Computed values

r2SCAN predicts that tetragonal NbNiPt5 in P4/mmm has an absorption of a small sphere in water (400 to 700 nm) of 6.7 μm²/μm³ and an absorption of a small sphere in water (700 to 1350 nm) of 3.8 μm²/μm³.
r2SCAN predicts that rhombohedral Mg2Pt9Y in R-3m has an absorption of a small sphere in water (400 to 700 nm) of 16 μm²/μm³ and an absorption of a small sphere in water (700 to 1350 nm) of 3.9 μm²/μm³.
r2SCAN predicts that orthorhombic Pd5SbSc6 in Cmmm has an absorption of a small sphere in water (400 to 700 nm) of 24 μm²/μm³ and an absorption of a small sphere in water (700 to 1350 nm) of 8.3 μm²/μm³.
r2SCAN gives tetragonal Na3Tl5 in I4/mmm an absorption of a small sphere in water (400 to 700 nm) of 16 μm²/μm³ and an absorption of a small sphere in water (700 to 1350 nm) of 1.8 μm²/μm³.
r2SCAN predicts that hexagonal Ag3Mg3Sn in P6_3/m has an absorption of a small sphere in water (400 to 700 nm) of 10 μm²/μm³ and an absorption of a small sphere in water (700 to 1350 nm) of 3.0 μm²/μm³.
r2SCAN gives YGaGe in I41md an absorption of a small sphere in water (400 to 700 nm) of 16 μm²/μm³ and an absorption of a small sphere in water (700 to 1350 nm) of 5.1 μm²/μm³.
r2SCAN gives Ti3Ir2Au in P4/mmm an absorption of a small sphere in water (400 to 700 nm) of 11 μm²/μm³ and an absorption of a small sphere in water (700 to 1350 nm) of 5.0 μm²/μm³.
r2SCAN predicts that hexagonal BiMg14Sb in P-6m2 has an absorption of a small sphere in water (400 to 700 nm) of 7.2 μm²/μm³ and an absorption of a small sphere in water (700 to 1350 nm) of 2.1 μm²/μm³.